[r2SCAN meta-GGA] rutile titanium dioxide, Mo_Ti center, in the q = +2 charge state (remark: such values missed their lab check, which had only other elements): mean initial-state Ti 2p binding energy shift of 2 atoms at 3.0 Å from the defect centre, relative to the pristine crystal = 0.04 eV, initial-state Ti 2p core-level binding energy shift relative to the pristine crystal for an atom 3.6 Å from the defect center = -0.11 eV